Within HSE06, Re substituting for Mo adjacent to V_Se in free-standing monolayer 2H-MoSe2 (remark: not checked against measurements) is found to have a binding energy (positive if they attract) (between neutral defects) of 0.80 eV.

Within HSE06, a B_Mg-B_Mg pair in MgO (Fm-3m) (lowest-energy structure taken separately for each charge) (remark: not checked against measurements) is found to have a relaxation volume (charge -1, Fermi level at the valence band top) of 10.9 Å³ and a relaxation volume (charge -1, Fermi level at the conduction band bottom) of 0.5 Å³.

An O atom (bonded to 2 In, 1 Ga and 1 Zn; 2.69 Å from the defect) at interstitial H (charge +1; as a hydroxyl; nearest metals Ga at 2.3 Å, Zn at 2.5 Å, In at 2.5 Å, Ga at 2.6 Å and Zn at 2.9 Å) in amorphous mixed oxide of indium, gallium and zinc in the atomic proportions 2:1:2 was studied in HSE06 on r2SCAN geometries (remark: such values missed their lab check; a learned potential made the glass), where its quadrupole coupling C_Q of ¹⁷O equals 2.63 MHz.

an adlayer of atomic N on Al-terminated D023-ZrAl3(110) (slab area 1.47 × 10⁻¹⁴ cm² per cell) was studied in harmonic free energies on r2SCAN+rVV10//rev-vdW-DF2 (remark: not checked against measurements; rough, and ignores reactions; a lower bound, as no denser layer was counted), where its equilibrium coverage (200 °C, under 10 Pa of N2) equals 10.2 per nm², its equilibrium coverage (300 °C, under 10 Pa of N2) equals 10.2 per nm² and its equilibrium coverage (400 °C, under 10 Pa of N2) equals 10.2 per nm².

Within B2GP-PLYP-D3(BJ)//ωB97X-D3(BJ), the reaction SiClBr2I(g) + e⁻ → SiBr2I⁺(g) + Cl(g) + 2e⁻ (remark: not checked against measurements) is found to have a thermochemical threshold energy at 0 K of 11.76 eV.

Within RPBE on rescaled r2SCAN geometries, a free-standing (111) slab, 1.84 nm thick, of Al (Fm-3m) (d = 8 ML, current parallel to [1-21], T = 300 K) (remark: not checked against measurements) is found to have a ballistic conductance per width (Fermi level shifted by -0.2 eV) of 29.7 G₀/nm, a ballistic conductance per width (Fermi level shifted by -0.1 eV) of 30.1 G₀/nm, a ballistic conductance per width (Fermi level shifted by +0.1 eV) of 29.5 G₀/nm and a ballistic conductance per width (Fermi level shifted by +0.2 eV) of 29.3 G₀/nm.

Within LAK on r2SCAN geometries, an O atom (bonded to 1 Ga and 2 Zn at 1.82 to 1.96 Å) in low-density amorphous InGaZnO4 (5.24 g/cm³) (non-defective cell, melt-quench realization 7) (remark: such values missed their lab check; a learned potential made the glass) is found to have a quadrupole coupling C_Q of ¹⁷O of 3.36 MHz.

Within rev-vdW-DF2, the reaction MoF2* + H* → MoF* + HF* on Si-terminated tetragonal MoSi2(112) (remark: this method missed its lab check; the surface itself rearranges) is found to have an activation barrier from the separately adsorbed reactants of 0.52 eV.

Within r2SCAN, polar orthorhombic (Pca21) Hf0.5Zr0.5O2 with Ti on 9.38% of the cation sites (stress-free, one quasi-random Zr15Hf14Ti3O64 cell, uniform polarization reversal with oxygen crossing the cation planes, through Pbcm) (remark: the same calculation in r2SCAN+rVV10 missed its lab check; real films switch at far lower fields) is found to have an intrinsic coercive field from the path's steepest slope (forward) of 14.4 MV/cm and an intrinsic coercive field from the path's steepest slope (backward) of 14.4 MV/cm.

The etch step (*N)2(*NH)Si(CH3) + HF(g) + H2O(g) → (*N)2(*NH)SiF + CH4(g) + H2O(g) (HF replacing CH3, with H2O as the proton's relay) on β-Si3N4(0001) with 6.0 NH2 and 6.0 NH per nm² (1.50 nm² cell) was studied in r2SCAN+rVV10 (remark: not checked against measurements), where its co-adsorption energy of both molecules before reaction (negative if bound) equals -1.35 eV, its reaction energy (from the separated reactants to the separated products) equals -1.86 eV, its reaction energy (from the separated reactants to the adsorbed products, before desorption) equals -2.34 eV and its desorption energy of both gaseous products equals 0.49 eV.

the gas-phase reaction Al(C2H5)2(EtCp) → Al(C2H5)(EtCp) + C2H5 was studied in a collision-limit estimate on ωB97M(2)//PBE0-D3(BJ) with Lindemann falloff (remark: not checked against measurements), where its log10 of an upper bound on the rate constant in s⁻¹ (300 °C, in 100 Pa of N2) equals -7.5.

Cu (Fm-3m) (tensile axis ∥ [111], all other σij = 0) was studied in r2SCAN (remark: past the first instability in r2SCAN), where its transverse strain (along [1-10], at 12.5% tensile strain) equals -2.1 %, its transverse strain (along [1-10], at 15% tensile strain) equals -2.4 %, its transverse strain (along [1-10], at 17.5% tensile strain) equals -2.6 %, its transverse strain (along [1-10], at 18.1% tensile strain) equals -2.7 %, its transverse strain (along [1-10], at 18.8% tensile strain) equals -2.7 % and its transverse strain (along [1-10], at 20% tensile strain) equals -2.8 %.

an isolated pair of neutral N and S atoms (lowest electronic state found, classical scattering by the repulsive part of the potential, by centre-of-mass energy) was studied in scalar-relativistic MP2 (remark: not checked against measurements), where its momentum-transfer cross section (at 100 eV) equals 2.00 Å², its momentum-transfer cross section (at 300 eV) equals 1.10 Å², its momentum-transfer cross section (at 1000 eV) equals 0.446 Å² and its momentum-transfer cross section (at 3000 eV) equals 0.174 Å².

gaseous Ir(iPr-amd) (name: (N,N'-diisopropylacetamidinato)iridium) was studied in ωB97M-V//ωB97X-D3(BJ), where its ground-state spin multiplicity equals 1.

Within rev-vdW-DF2, free-standing 2H-MoTe2 monolayer with an H interstitial inside the layer is found to have a most stable charge with Fermi level in mid gap of 1 e.

Within transition-state theory on rev-vdW-DF2//r2SCAN+rVV10, the reaction Hf(MeCp)2Me(OMe) → C14H19HfO* + H* (by C-H scission; Hf(MeCp)2Me(OMe) = methoxo(methyl)bis(methylcyclopentadienyl)hafnium) at a full inhibitor layer of butylphosphonic acid (bound by BuPO3H2 → PC4H10O3* + ½ H2; 5.7 per nm²), less one molecule per cell, on clean Ru(0001) surface (1.57 nm² supercell, gas pressure 10 Pa) (remark: not checked against measurements; a higher saddle may lie on the way; a product has no bond to the surface, and might desorb; an unconfirmed saddle; the reference layer relaxed to a lower form; with estimated vibrations) is found to have a log10 of the net rate per site in s⁻¹, ignoring competing reactions (150 °C) of -33.6, a log10 of the net rate per site in s⁻¹, ignoring competing reactions (250 °C) of -28.0 and a log10 of the net rate per site in s⁻¹, ignoring competing reactions (350 °C) of -24.2.

Within rev-vdW-DF2, I transfer from adsorbed SiFI to the Ni/Si-terminated NiSi(010) surface (unit cell with b < a < c) to give SiF* and I* (remark: not checked against measurements) is found to have a reaction energy (each species adsorbed separately) of -0.35 eV.

Within PBEsol ΔSCF on r2SCAN+rVV10 geometries, an F atom (bonded to Hf; one of 2 alike) of intact adsorbed HfF4 on p(2×1)-O/Mo(110) (0.5 ML, threefold hollow) (surface coverage 0.89 nm⁻²) (remark: its lab check passed, but had no case like this) is found to have a core-level F 1s binding energy (from the Fermi level, calibrated to one measured line) of 684.88 eV.

The point defect Lu_i in LuAl2 (Fd-3m) (with one Al atom displaced off-site) was studied in PBEsol + defect scattering theory (remark: not checked against measurements; less reliable, as a host atom has left its site), where its residual resistivity in the dilute limit equals 52.8 μΩ cm per at.%.

Within B2GP-PLYP-D3(BJ)//ωB97X-D3(BJ), the dissociation of AsO(OH) into As(OH) and O in the gas phase (remark: not checked against measurements) is found to have a bond dissociation energy at 0 K of 5.60 eV.

interstitial F in amorphous In-Ga oxide (In:Ga = 1:2) (at a site where it rests at charge -1 as a fluoride ion, with F bonded to Ga at 1.91 Å, Ga at 2.29 Å, Fermi level at the conduction band minimum, against ½F2) was studied in DD-PBE0 (remark: a learned potential made the glass; not checked against measurements; one site in one model), where its formation energy (charge -1) equals -3.76 eV.

Within PBE0-D3(BJ), the gas-phase reaction SiI(OMe)3 → SiI(OMe)2 + OMe (remark: not checked against measurements) is found to have a bond dissociation enthalpy at 298 K of 464.5 kJ/mol and a reaction entropy at 298 K and 1 bar of 188 J/(mol K).

A surface Ru atom (bonded to 6 Al and 4 Ru, and to 2 Cl of the adsorbate; 0.1 Å above the adsorbate-free surface's top heavy atom) beside reacted Si2Cl6 (split into Cl3Si2 (on Ru) and 3 × Cl (on Al and Ru)) on clean RuAl(110) (surface coverage 1.00 nm⁻²) was studied in RPBE ΔSCF on r2SCAN+rVV10 geometries (remark: its lab check passed, but had no case like this; its calibration, in a metal, may not carry over; other products may be lower), where its core-level Ru 3d5/2 binding energy (from the Fermi level, calibrated to one measured line) equals 279.00 eV.

Within r2SCAN, an extra Ga atom in amorphous silicon oxycarbide with 9% C and no H (charge +2, mean over cells' lowest sites) (remark: the glass is a bond-switching model; charge or spin leaves the guest in some cells) is found to have a Bader charge of Ga of 1.24 e and a net spin moment of 1 μB.